crystal	symmetry	system	theory	remark	result
Zn6S4SeTe	#8	neutral Se self-interstitial, 36-atom simulation cell	DFT-r2SCAN	-	maximum atomic displacement in the host lattice 1.167 Å
V-Mo compound V11Mo	#71	(001) slab, 6.3 Å slab	vdW-DF3-opt2	-	electronic density of states near the Fermi level (within about 0.2 eV) 1.595 states/eV per atom
SnGe2Si3N8	#166	neutral Ge antisite on the Si site, 28-atom simulation cell	DFT (LDA)	-	calculated widest band gap in the vicinity of the Fermi level 2.057 eV; calculated energy separation between the highest filled and lowest empty states 2.057 eV
calcium gold tin nitride Ca4AuSnN2	#38	(010) slab, 3.5 Å slab	r2SCAN+SOC	doubtful: the cells may differ in a second way, such as a distortion that only some of them made, so their differences needn't come from the stated change	electronic density of states near the Fermi level (within about 0.2 eV) 0.472 states/eV per atom
Ba2Pd4AuSn3	C222	-	vdW-DF2	-	electronic density of states near the Fermi level (within about 0.4 eV) 0.542 states/eV per atom
Ta-Ru-Rh-Al compound TaRu2RhAl2	#99	neutral Rh-site vacancy (site 2 of 2), 48-site supercell, all Δμ = 0 relative to the elemental phases	DFT (LDA)	doubtful: it includes the strain energy of another functional's geometry	formation energy E_f 3.02 eV
AgNa2SbBr6	#146	neutral Na self-interstitial, 30-atom simulation cell	mTASK	-	calculated widest band gap in the vicinity of the Fermi level 2.728 eV; calculated energy separation between the highest filled and lowest empty states 0.000 eV
Y2Sc6Sb3As5	Imm2	-	TM	doubtful: it includes the strain energy of another functional's geometry	heat of formation -1.24 eV per atom
Na2CN2	#12	(010) slab, 4.9 Å slab	DFT (LDA)	-	E_vac − E_VBM 4.51 eV
ZrTi3Pt4Si4	Pm	neutral Pt vacancy (site 3 of 4), 24-atom cell	rVV10	-	electronic density of states near the Fermi level (within about 0.4 eV) 0.506 states/eV per atom
Y-Zn compound Y3Zn	#65	-	DFT-HSE06	-	V/N 28.8 A^3/atom
zirconium vanadium carbide Zr3VC2	#194	neutral Zr self-interstitial, 36-atom simulation cell	DFT-PBEsol	not the ground state	electronic density of states near the Fermi level (within about 0.4 eV) 0.642 states/eV per atom; spin polarisation in the vicinity of the Fermi level 11.87 %; net μ_spin per cell 3.704 Bohr magnetons; largest local magnetic moment (spin contribution) 1.130 Bohr magnetons
BiGa2SbO8	#65	neutral Ga antisite on the Bi site, 48-atom simulation cell	DFT-r2SCAN	-	calculated widest band gap in the vicinity of the Fermi level 0.864 eV; calculated energy separation between the highest filled and lowest empty states 0.067 eV
Ba-Pd-Zn-In compound Ba2Pd4ZnIn3	#21	neutral Pd antisite on the In site (4-fold site), 30-site supercell, all Δμ = 0 relative to the elemental phases	PET-OMAD-S (machine-learned potential)	-	formation energy E_f 0.61 eV
Hf4C2SiGe	#187	neutral Si-site vacancy, 32-atom simulation cell	DFT-HSE06	-	electronic density of states near the Fermi level (within about 0.4 eV) 0.315 states/eV per atom
InSb2O4Br	P4/mmm	neutral H interstitial, 32-atom cell	DFT-HSE06	-	calculated widest band gap in the vicinity of the Fermi level 1.786 eV; calculated energy separation between the highest filled and lowest empty states 0.000 eV
VTaSi2AsP	#99	-	DFT-r2SCAN	-	unit-cell edge length a 3.411 Å; lattice parameter c 7.577 Å; density 7.420 g/cm^3; average nearest-neighbor distance 2.528 Å; mean As–neighbor distance (9 nearest neighbors) 2.761 Å; mean P–neighbor distance (9 nearest neighbors) 2.751 Å
strontium gadolinium niobium oxide Sr2GdNbO6	#14	Y dopant on a Sr site, Y doping level: 25%	DFT-PBEsol	-	unit-cell edge length a 5.714 Å; cell length b 5.906 Å; lattice parameter c 9.926 Å; average bond length at the dopant site (8 nearest neighbors) 2.487 Å; ΔV/V (per-atom volumes) -1.948 %
Ni-Al compound Ni3Al2	#43	(100) slab, 4.2 Å slab	SOGGA	-	E_vac − E_F 4.73 eV
Ba-Ir-Ga compound BaIrGa2	#194	Pb dopant on a Ga site, sublattice concentration 1/16	r2SCAN+rVV10	-	ΔE_sub 0.59 eV
Ta-Pt-Ga compound TaPt9Ga2	#123	-	HISS	-	electronic density of states near the Fermi level (within about 0.4 eV) 0.315 states/eV per atom
lanthanum nickel nitride LaNiN	#131	-	DFT-r2SCAN	-	unit-cell edge length a 3.690 Å; lattice parameter c 7.247 Å
Ru-Co-Cu-Al compound RuCo3CuAl3	#99	neutral Al-site vacancy (next to 9 Al, 1 Co and 4 Ru), 32-site supercell, all Δμ = 0 relative to the elemental phases	DFT-PBEsol	-	formation energy E_f 2.67 eV
scandium hafnium tantalum oxide ScHfTaO6	#102	-	DFT (LDA)	doubtful	conduction-band effective mass 1.36 m₀